First-principles data

GdSiO (space group R-3m) / r2SCAN / rigidity modulus: 66.9 GPa / Young modulus: 167 GPa / Poisson's ratio: 0.24 / theoretical density: 6.25 g/cm^3 / bulk modulus under hydrostatic loading: 108 GPa / elastic anisotropy index Aᵁ: 0.08
CoPdSn4 (space group R-3m) / r2SCAN / rigidity modulus: 35.8 GPa / Young modulus: 95.6 GPa / Poisson's ratio: 0.33 / theoretical density: 8.47 g/cm^3 / bulk modulus under hydrostatic loading: 96.5 GPa / elastic anisotropy index Aᵁ: 0.05
Sn₂Mo (space group I4/mcm, No. 140) / r2SCAN / rigidity modulus: 83.9 GPa / Young modulus: 206 GPa / Poisson's ratio: 0.23 / theoretical density: 8.88 g/cm^3 / bulk modulus under hydrostatic loading: 127 GPa / elastic anisotropy index Aᵁ: 0.03
Ga₃IrSr₄ (space group Pmm2, No. 25) / r2SCAN / rigidity modulus: 20.6 GPa / Young modulus: 52.1 GPa / Poisson's ratio: 0.26 / theoretical density: 5.26 g/cm^3 / bulk modulus under hydrostatic loading: 36.3 GPa / elastic anisotropy index Aᵁ: 0.60